Computed values

Calculations on the band of the bend of NH bonded to N and Ru (the lower in wavenumber of 2 such; one mode per cell) at the reacting site after the step O-Ru(EtCp)* + N2H4 → O-Ru(NHNH2)* + EtCpH (earlier: Ru(EtCp)(dmpd) binds at O-H and loses dmpd as Hdmpd; dmpd = 2,4-dimethylpentadienyl) on hydroxylated α-cristobalite SiO2(101) (single silanols, 4.9 OH/nm²) (supercell cross-section 1.6 nm²) with rev-vdW-DF2 (remark: such values missed their lab check in r2SCAN+rVV10; the product may have lower forms) yield a harmonic vibrational frequency of 758 cm^-1. Calculations on the band of the rock of CH3 bonded to N (the 2nd highest in wavenumber of 3 such; one mode per cell) at the reacting site before the step SiMe3* → SiMe2* + Me* (earlier: SiMe3(NMe2) dissociates at its bond to NMe2) on pristine Ru(0001) slab (supercell cross-section 1.0 nm²) with rev-vdW-DF2 (remark: such values missed their lab check in r2SCAN+rVV10) yield a harmonic vibrational frequency of 1083 cm^-1. Calculations on the band of the bend of NH bonded to three Al (the lower in wavenumber of 2 such; one mode per cell) at the reacting site before the step O-H* + HfCl4 → O-HfCl3* + HCl on (10-10) surface of AlN with one OH group bonded to each outermost aluminum and one hydrogen atom to each outermost nitrogen (supercell cross-section 0.9 nm²) with r2SCAN+rVV10 yield a harmonic vibrational frequency of 945 cm^-1. With DFT (r2SCAN), we obtain for a H interstitial defect in zincblende GaP (charge +1, C3v symmetry, local vibrational mode: the 2nd highest of 4, 2-fold degenerate) a harmonic frequency of 432 cm^-1 and a vibrational wavenumber in the harmonic approximation using a cell with 64 sites and a single k point of 429 cm^-1. Calculations on the band of the rock of CH3 bonded to Si (mixed with the antisymmetric Si-C stretch of CH3 bonded to Si; the 3rd highest in wavenumber of 4 such; one mode per cell) at the reacting site after the step SiMe3Cl → SiMe3* + Cl* on clean (0001) face of α-phase Al2O3 (supercell cross-section 1.4 nm²) with rev-vdW-DF2 (remark: such values missed their lab check in r2SCAN+rVV10; other bonds also changed, which the equation doesn't show; the product may have lower forms) yield a harmonic vibrational frequency of 733 cm^-1. Calculations on the band of the rock of CH3 bonded to Mo and Si (the 2nd highest in wavenumber of 3 such; 2 modes per cell) at the reacting site after the step SiHMe3 → SiMe3* + H* on bare Mo(110) (1.1 nm² cell) with r2SCAN+rVV10 (remark: such values missed their lab check in r2SCAN+rVV10; the product may have lower forms) yield an intensity-weighted centroid of the harmonic frequencies of 755 cm^-1 and a harmonic wavenumber with deuterium substituted for hydrogen of 597 cm^-1. With r2SCAN+rVV10, we obtain for the band of the rock of SiH2 bonded to Ge and Si (mixed with the rock of SiH3 bonded to Si; one mode per cell) at the reacting site after the step Si2H6(g) → Si2H5* + H* (at two bonded surface atoms (bare Si and bare Ge)) on otherwise H-terminated Si(110) (supercell cross-section 1.3 nm²) (remark: the product may have lower forms; less sure, as it couples to atoms that were held) a harmonic vibrational frequency of 328 cm^-1 and a harmonic wavenumber with deuterium substituted for hydrogen of 239 cm^-1. Calculations on a B atom occupying a Si lattice site paired with a P atom occupying a Si lattice site in 3C-SiC (3C polytype, charge 0, Cs symmetry, local vibrational mode: the highest of 4, mostly of atoms other than the defect's P and B, in a phonon gap) with HSE06 at r2SCAN's lattice (remark: its lab check passed, but had no case like this) yield a harmonic frequency of 728 cm^-1. With r2SCAN+rVV10, we obtain for the band of the Hf-F stretch of F bonded to two Hf (mixed with the skeletal bend at Hf bonded to four F and three O; skeletal bend at Hf bonded to three F and four O; the lower in wavenumber of 2 such; 3 modes per cell) on fluorinated monoclinic HfO2(-111), with 18.3 F per nm² (1.3 nm² cell) (remark: such values missed their lab check in r2SCAN+rVV10; less sure, as it couples to atoms that were held) an intensity-weighted centroid of the harmonic frequencies of 382 cm^-1. With r2SCAN+rVV10, we obtain for the band of the bend of CH bonded to two C and W (the 5th highest in wavenumber of 7 such; one mode per cell) at the reacting site after the step aniline → NHPh* + H* (aniline dissociates at a bond to H) on bare W(110) (1.1 nm² cell) (remark: such values missed their lab check in r2SCAN+rVV10; the product may have lower forms) a harmonic vibrational frequency of 822 cm^-1. With DFT (r2SCAN), we obtain for a P atom occupying a N lattice site paired with a P atom occupying a N lattice site in hexagonal GaN (charge 0, Cs symmetry, local vibrational mode: the 4th highest of 4, in a phonon gap) (remark: its lab check passed, but had no case like this) a harmonic frequency of 467 cm^-1. With DFT (PBEsol), we obtain for the band of the antisymmetric deformation of CH3 bonded to Si (mixed with the antisymmetric deformation of CH3 bonded to N; umbrella of CH3 bonded to N; 7 modes per cell) at the reacting site after the step SiMe3(NMe2) → SiMe3* + NMe2* on bare Cu(100) (1.0 nm² cell) (remark: such values missed their lab check in r2SCAN+rVV10; the product may have lower forms) an intensity-weighted centroid of the harmonic frequencies of 1355 cm^-1. Calculations on the band of the antisymmetric Si-N stretch of NH bonded to two Si (one mode per cell) at the reacting site after the step N-H* + HfBr4 → N-HfBr3* + HBr on β-Si3N4(0001) with NH2 and NH coverages of 6.0 and 6.0 nm⁻² (supercell cross-section 1.5 nm²) with DFT (PBEsol) (remark: such values missed their lab check in r2SCAN+rVV10; the product may have lower forms) yield a harmonic vibrational frequency of 951 cm^-1. With DFT (PBEsol), we obtain for the band of the bend of OH bonded to Ga (one mode per cell) at the reacting site before the step O-Si(SiCl3)Cl2* + H2O → O-Si(SiCl3)Cl(OH)* + HCl (earlier: Si2Cl6 binds at O-H and loses Cl as HCl; SiCl3 = trichlorosilyl) on a-InGaZnO4 terminated by OH at an areal density of 6.9 nm⁻² (supercell cross-section 1.2 nm²) (remark: such values missed their lab check in r2SCAN+rVV10; one small patch, and a learned potential made the glass) a harmonic vibrational frequency of 835 cm^-1. Calculations on the band of the N-C stretch of CH2 bonded to C and N (mixed with the rock of CH3 bonded to N; the higher in wavenumber of 2 such; one mode per cell) at the reacting site after the step Ge-H* + Hf(NEtMe)4 → Ge-Hf(NEtMe)3* + HNEtMe on 2×1-reconstructed (100) face of germanium with one hydrogen atom chemisorbed on every dimer atom (supercell cross-section 1.3 nm²) with r2SCAN+rVV10 (remark: the product may have lower forms) yield a harmonic vibrational frequency of 1266 cm^-1. With DFT (r2SCAN), we obtain for Si on As's site next to Te on As's site in zinc-blende GaAs (space group F-43m) (charge 0, Cs symmetry, local vibrational mode: the 2nd highest of 3) a harmonic frequency of 398 cm^-1, a vibrational wavenumber in the harmonic approximation using a cell with 64 sites and a single k point of 403 cm^-1 and a harmonic vibrational frequency with silicon-30 substituted for the defect's silicon-28 atom of 388 cm^-1. Calculations on the band of the Si-H stretch of SiH bonded to Cl and two Ir (one mode per cell) at the reacting site before the step SiH2Cl* → SiH2* + Cl* (earlier: SiH2Cl2 dissociates at its bond to Cl) on pristine Ir(111) slab (supercell cross-section 1.0 nm²) with r2SCAN+rVV10 (remark: such values missed their lab check in r2SCAN+rVV10; one H had left the Si atom beforehand, which the equation doesn't show) yield a harmonic vibrational frequency of 2221 cm^-1, a Morse-estimated fundamental ν_01 of 2141 cm^-1 and a harmonic wavenumber with deuterium substituted for hydrogen of 1599 cm^-1. With RPBE at r2SCAN's lattice, we obtain for a Cd atom occupying an In lattice site paired with a P antisite on the In site in ZB InP (charge -1, C1 symmetry, local vibrational mode: the highest of 10) a vibrational wavenumber in the harmonic approximation using a cell with 64 sites and a single k point of 412 cm^-1. Calculations on a Ti atom occupying a Mg lattice site paired with a H interstitial defect in periclase (MgO) (charge +1, C3v symmetry, local vibrational mode: the 2nd highest of 2, 2-fold degenerate) with DFT (r2SCAN) yield a harmonic frequency of 1484 cm^-1 and a harmonic LVM frequency ω after D-for-H substitution at the defect of 1074 cm^-1. With hybrid DFT (HSE06), we obtain for a C atom occupying a S lattice site in 2H-MoS2 (2H polytype, at the measured lattice, charge -1, C3v symmetry, local vibrational mode: the 2nd highest of 2, mainly a stretch of Mo-C, degenerate) a harmonic frequency of 592 cm^-1. Calculations on the band of the C-H stretch of CH3 bonded to N (one mode per cell) at the reacting site after the step O-H* + Hf(NMe2)4 → O-Hf(NMe2)3* + HNMe2 on Si0.5Ge0.5(100) with OH on the Si atom and H on the Ge atom of every dimer, alternating sides along the row (supercell cross-section 1.2 nm²) with r2SCAN+rVV10 (remark: one random arrangement of the alloy; the product may have lower forms) yield a harmonic vibrational frequency of 2978 cm^-1, a Morse-estimated fundamental ν_01 of 2844 cm^-1 and a harmonic wavenumber with deuterium substituted for hydrogen of 2200 cm^-1.